| crystal | space group | system | theory | remark | result |
|---|---|---|---|---|---|
| Y4Hf3O12 | P-1 | substitutional nitrogen on the oxygen site (N_O), site multiplicity 2, Wyckoff letter i, coordinates 0.48, 0.12, 0.41 | r²SCAN with HSE06 band edges | - | number of unpaired spins in charge state +3 0.00; number of unpaired spins in charge state +2 1; number of unpaired spins in charge state +1 0.00; number of unpaired spins in charge state 0 1; number of unpaired spins in charge state -1 0.00 |
| Ti2AlN | P63/mmc | dilute C solute on N's site | r2SCAN meta-GGA | with a chemical potential of -3.98 eV for the replaced atom | solution enthalpy referenced to the pure solute element -2.14 eV |